First-principles data

Within r2SCAN+rVV10, a free-standing (10-10) film of 6 cation layers cut from wurtzite (P63mc) ZnO (2×1 cell, bare, doped with 1 Be for Zn per 34 Å² cell, dopants in the second cation layer) (remark: this method missed its lab check) is found to have a segregation energy from the film's middle (negative if favorable) of -0.039 eV per Be.